{"formula": "melt-quenched amorphous Na₂₂.₂₂Si₂₂.₂₂O₅₅.₅₆ (at.%)", "case": "vanadium atom occupying a Si site", "xc": "HSE06", "remark": "this method failed its lab check; a learned potential made the glass; HSE06 spreads holes too much in silica; often metastable", "σ of ε(-1/-2) − E_VBM over sites [eV]": 0.56}